First-principles data

We ran a calculation of effective masses (r2SCAN on HSE06's structure, without spin-orbit coupling) on LiMg3GaO5 (space group No. 8) and found that its average effective mass of holes is 2.72 m0, its electron density-of-states effective mass is 0.40 m0, its lightest principal electron mass is 0.39 m0, its electron effective mass in the heaviest direction is 0.43 m0, its splitting between the lowest and next conduction bands at the conduction band minimum is 4.88 eV and its hole DOS mass is 14.48 m0.

When Ni2GeO4 (nickel orthogermanate) (space group No. 227) is calculated with r2SCAN+U, averaged at 300 K, the average effective mass of holes is 2.88 m0.

When Cd5S4Br2 (space group P-4m2) is calculated with a calculation of effective masses (r2SCAN on HSE06+D3's structure, without spin-orbit coupling), the average effective mass of holes is 1.36 m0, the electron density-of-states effective mass is 0.22 m0, the lightest principal electron mass is 0.21 m0, the electron effective mass in the heaviest direction is 0.27 m0, the splitting between the lowest and next conduction bands at the conduction band minimum is 1.24 eV and the hole DOS mass is 2.27 m0.

We ran r2SCAN+rVV10, averaged at 300 K on TlLaSe2 (space group No. 194) and found that its average effective mass of holes is 0.39 m0.